At the DD-PBE0 on r2SCAN geometries level, an extra Mo atom in amorphous La2O3 (Fermi level at mid-gap) (remark: not checked against measurements; a learned potential made the glass; this method may prefer other sites) shows a most stable charge state of 5 e.

At the r2SCAN level, interstitial Cu in organosilicate glass (SiCOH) with a CH3/Si ratio of 2/3 (Fermi level at mid-gap) (remark: not checked against measurements; the glass is a bond-switching model) shows a most stable charge state of 1 e.

According to DD-PBE0 on r2SCAN geometries, an extra La atom in fluorosilicate glass (SiOF) with 7% F (Fermi level at mid-gap) (remark: not checked against measurements; the glass is a bond-switching model) has a most stable charge state of 1 e.

According to r2SCAN+rVV10 on r2SCAN geometries, amorphous Si<sub>4</sub>O<sub>5</sub>N<sub>2</sub> with one added Ca atom (Fermi level at mid-gap) (remark: not checked against measurements; a learned potential made the glass; no lower charge was tried) has a most stable charge state of 0.00 e.

According to HSE06 on r2SCAN geometries, Ge on P's site at the P core of the 30° Shockley partial in InP (F-43m) (Burgers vector 1/6⟨112⟩, line along ⟨110⟩, glide plane (111), core structure: glide set, with its core atoms paired along the line, one defect per 16.7 Å of line) (remark: not checked against measurements) has a thermodynamically stable defect charge state at the core, midgap Fermi level of -1 e, a ground-state charge of the defect in bulk material away from the dislocation, E<sub>F</sub> at the middle of the band gap of -1 e and a 0/-1 charge-state transition energy in the bulk crystal, away from the dislocation, referenced to the bulk valence band edge of 0.22 eV.

According to HSE06 on r2SCAN geometries, amorphous Al<sub>3</sub>O<sub>3</sub>N with one added Li atom (Fermi level at mid-gap) (remark: not checked against measurements; a learned potential made the glass) has a most stable charge state of 1 e.

At the HSE06 on r2SCAN geometries level, B substituting for Si at the C-core basal-plane 30° Shockley partial in SiC (P6<sub>3</sub>mc) (4H polytype, Burgers vector 1/3⟨1-100⟩, line along ⟨11-20⟩, glide plane (0001), core structure: glide set, with its core atoms paired along the line, one defect per 12.3 Å of line) (remark: not checked against measurements) shows a thermodynamically stable defect charge state at the core, midgap Fermi level of -1 e, a ground-state charge of the defect in bulk material away from the dislocation, E<sub>F</sub> at the middle of the band gap of -1 e, a Fermi level above the bulk VBM at which the defect at the core changes between charge states +1 and 0 of 0.73 eV, a Fermi level above the bulk VBM at which the defect at the core changes between charge states 0 and -1 of 0.76 eV and a 0/-1 charge-state transition energy in the bulk crystal, away from the dislocation, referenced to the bulk valence band edge of 0.15 eV.

According to HSE06 on r2SCAN geometries, amorphous LaAlO<sub>3</sub> with one added Mg atom (Fermi level at mid-gap) (remark: not checked against measurements; a learned potential made the glass) has a most stable charge state of 2 e.

According to HSE06 on r2SCAN geometries, amorphous In<sub>2</sub>O<sub>3</sub> with one added Ru atom (Fermi level at mid-gap) (remark: not checked against measurements; a learned potential made the glass; charge or spin leaves the guest in some cells; an electronic state is unsure) has a most stable charge state of 4 e.

At the r2SCAN+rVV10 on r2SCAN geometries level, amorphous CaMgSi<sub>2</sub>O<sub>6</sub> with one added Cu atom (Fermi level at mid-gap) (remark: not checked against measurements; a learned potential made the glass) shows a most stable charge state of 1 e.

At the HSE06 on r2SCAN geometries level, amorphous Al<sub>2</sub>O<sub>3</sub> with one added Sc atom (Fermi level at mid-gap) (remark: not checked against measurements; a learned potential made the glass) shows a most stable charge state of 3 e.

At the r2SCAN level, interstitial K in a-SiOₓ with stoichiometry parameter x = 1.5 (Fermi level at mid-gap) (remark: not checked against measurements; the glass is a bond-switching model) shows a most stable charge state of 1 e.

According to r2SCAN+rVV10 on r2SCAN geometries, amorphous TiO<sub>2</sub> with one added Na atom (Fermi level at mid-gap) (remark: not checked against measurements; a learned potential made the glass) has a most stable charge state of 1 e.

According to HSE06 on r2SCAN geometries, titanium replacing silicon at the Shockley partial of 30° character in Si (Fd-3m) (Burgers vector 1/6⟨112⟩, line along ⟨110⟩, glide plane (111), core structure: glide set, with its core atoms paired along the line, one defect per 15.4 Å of line) (remark: not checked against measurements) has a thermodynamically stable defect charge state at the core, midgap Fermi level of 0.00 e, a ground-state charge of the defect in bulk material away from the dislocation, E<sub>F</sub> at the middle of the band gap of 0.00 e and a 0/-1 charge-state transition energy in the bulk crystal, away from the dislocation, referenced to the bulk valence band edge of 0.96 eV.

According to r2SCAN, an interstitial Li solute atom in hydrogenated amorphous silicon carbonitride SiCN:H (39% H) (Fermi level at mid-gap) (remark: not checked against measurements; the glass is a bond-switching model) has a most stable charge state of 1 e.

At the HSE06 on r2SCAN geometries level, amorphous SiO<sub>2</sub> with one added Ge atom (Fermi level at mid-gap) (remark: not checked against measurements; a learned potential made the glass; no lower charge was tried) shows a most stable charge state of 1 e.